Simulation summary

GaInNAs (space group R3m, no. 160), (0001)-plane biaxial strain: -3% / N12 / energy difference ΔE with respect to the unstrained lattice: 17.18 meV per atom / ⟨σ∥⟩ (tension positive): -4.788 GPa
rhombohedral aluminum carbide, -3% biaxial strain in (10-10), no Poisson relaxation / GGA-PBEsol / energy difference ΔE with respect to the unstrained lattice: 28.48 meV per atom / ⟨σ∥⟩ (tension positive): -13.86 GPa
hafnium disulfide (space group R-3m, no. 166), -1% uniaxial strain parallel to [0001] / vdW-DF-C09 / energy difference ΔE with respect to the unstrained lattice: 0.283 meV per atom / uniaxial stress (+ tensile, − compressive): -0.450 GPa
SrSbBiO6 (space group P312), -1.5% uniaxial strain along [11-20] / r²SCAN / energy difference ΔE with respect to the unstrained lattice: 1.471 meV per atom / uniaxial stress (+ tensile, − compressive): -2.021 GPa
3R delafossite CuYO2, (0001)-plane biaxial strain: +1.6% / GGA-PBEsol / energy difference ΔE with respect to the unstrained lattice: 4.290 meV per atom / ⟨σ∥⟩ (tension positive): 2.989 GPa
dihafnium sulfide (space group P6_3/mmc, no. 194), (10-10)-plane biaxial strain: +2.4% / mBEEF / energy difference ΔE with respect to the unstrained lattice: 17.09 meV per atom / ⟨σ∥⟩ (tension positive): 5.839 GPa
Be5MgS2Te4 (space group P3m1, no. 156), +1.5% uniaxial strain parallel to [0001] / r2SCAN+SOC / energy difference ΔE with respect to the unstrained lattice: 1.948 meV per atom / uniaxial stress (+ tensile, − compressive): 1.935 GPa
Cu2LuLaO2Se2 (space group P4mm, no. 99), +2% biaxial strain in (100), no Poisson relaxation / r2SCAN+D4 / energy difference ΔE with respect to the unstrained lattice: 8.350 meV per atom / ⟨σ∥⟩ (tension positive): 3.816 GPa
Al3GaSb2Bi2 (space group Fmm2, no. 42), -3% uniaxial strain parallel to [010] / r²SCAN / energy difference ΔE with respect to the unstrained lattice: 7.078 meV per atom / uniaxial stress (+ tensile, − compressive): -2.501 GPa
Sn2AgNi2Pd (space group Cmmm, no. 65), (100)-plane biaxial strain: +0.8% / PET-OMat-S (machine-learned potential) / energy difference ΔE with respect to the unstrained lattice: 1.015 meV per atom / ⟨σ∥⟩ (tension positive): 1.112 GPa
AlIrTaLi (space group F-43m, no. 216), +4.5% biaxial strain in (001), no Poisson relaxation / r2SCAN+D3(BJ) / energy difference ΔE with respect to the unstrained lattice: 70.90 meV per atom / ⟨σ∥⟩ (tension positive): 16.08 GPa
ordered Hf0.5Zr0.5O2 (space group Cmmm, no. 65), (100)-plane biaxial strain: +1% / r²SCAN / energy difference ΔE with respect to the unstrained lattice: 4.180 meV per atom / ⟨σ∥⟩ (tension positive): 5.501 GPa
3R-molybdenum disulphide, -1.5% uniaxial strain parallel to [11-20] / r2SCAN+D3(BJ) / energy difference ΔE with respect to the unstrained lattice: 2.936 meV per atom / uniaxial stress (+ tensile, − compressive): -3.442 GPa
Zn2Mg2S3Te (space group R3m, no. 160), (0001)-plane biaxial strain: -0.75% / TM (remark: doubtful: the cell isn't fully relaxed) / energy difference ΔE with respect to the unstrained lattice: 1.181 meV per atom / ⟨σ∥⟩ (tension positive): -0.821 GPa
ordered Ta0.25Nb0.75Mo (space group Pmmm, no. 47), +1.6% strain along the [010] axis, no transverse cell relaxation / PET-OMat-S (machine-learned potential) / energy difference ΔE with respect to the unstrained lattice: 3.656 meV per atom / uniaxial stress (+ tensile, − compressive): 4.273 GPa
NiSrTeO6 (space group P312, no. 149), +3.6% biaxial strain in (0001), no Poisson relaxation / GGA-PBEsol / energy difference ΔE with respect to the unstrained lattice: 31.72 meV per atom / ⟨σ∥⟩ (tension positive): 9.968 GPa
tetragonal PTO (space group P4mm, no. 99), (100)-plane biaxial strain: +3% / GGA-PBEsol / energy difference ΔE with respect to the unstrained lattice: 9.298 meV per atom / ⟨σ∥⟩ (tension positive): 3.638 GPa
YCo2P2 (space group I4/mmm), -2.4% biaxial strain in the (100) plane, other dimensions held / SevenNet-l3i5 (machine-learned potential) / energy difference ΔE with respect to the unstrained lattice: 19.50 meV per atom / ⟨σ∥⟩ (tension positive): -10.16 GPa
RhLiNa2Cl6 (space group R3, no. 146), +1.6% strain along the [0001] axis, no transverse cell relaxation / GGA-PBEsol / energy difference ΔE with respect to the unstrained lattice: 0.392 meV per atom / uniaxial stress (+ tensile, − compressive): 0.329 GPa
InAlBP3 (space group Cm), -1.2% uniaxial strain along [010] / GGA-PBEsol / energy difference ΔE with respect to the unstrained lattice: 1.187 meV per atom / uniaxial stress (+ tensile, − compressive): -1.710 GPa
GaAgZr4 (space group I422, no. 97), -2.4% uniaxial strain parallel to [100] / MACE-MPA-0 (machine-learned potential) / energy difference ΔE with respect to the unstrained lattice: 0.951 meV per atom / uniaxial stress (+ tensile, − compressive): -0.579 GPa
BaSrO4 (space group Cmmm), -1% biaxial strain in the (100) plane / PBEsol+D3 / energy difference ΔE with respect to the unstrained lattice: 1.826 meV per atom / ⟨σ∥⟩ (tension positive): -2.026 GPa
ordered MgS0.5Te0.5 (space group R3m, no. 160), +1.5% shear, axes [1-100] and [0001] / PET-OMat-S (machine-learned potential) / energy difference ΔE with respect to the unstrained lattice: 0.230 meV per atom / τ_shear: 0.180 GPa
V2HfBaO8 (space group P-3m1, no. 164), +2% biaxial strain in (10-10), no Poisson relaxation / BEEF-vdW / energy difference ΔE with respect to the unstrained lattice: 4.987 meV per atom / ⟨σ∥⟩ (tension positive): 2.506 GPa